Simulation summary

Al5P2As2Sb (space group Imm2) (at 4 GPa) was studied in PET-OMAD-S (machine-learned potential), where its volume per atom equals 21.8 Å³/atom.